According to MACE-MPA-0 (machine-learned potential), trigonal NaPtO<sub>6</sub>I (#149) has a mean atomic volume of 13.9 Å³/atom.
At the PBEsol+D3(BJ) level, tetragonal BeZnCd<sub>2</sub>S<sub>4</sub> (#111) shows a mean atomic volume of 19.8 Å³/atom.
According to r2SCAN+rVV10, BaNi2Cd (R-3m) has a mean atomic volume of 22.5 Å³/atom.
At the PET-OMat-S (machine-learned potential) level, monoclinic MgAsSe<sub>2</sub>Br (#12) shows a mean atomic volume of 26.4 Å³/atom.
According to DFT-HSE06, RuNi3Al4 (P4/mmm) has a mean atomic volume of 12.2 Å³/atom.
According to PET-OMAD-S (machine-learned potential), NiPd3Si8 (Pm-3m) has a mean atomic volume of 15.2 Å³/atom.
According to PET-OMat-S (machine-learned potential), ScRb2KCl6 (No. 148) has a mean atomic volume of 32.6 Å³/atom.
According to SCAN, trigonal Al<sub>2</sub>AsSb (#156) has a mean atomic volume of 26.0 Å³/atom.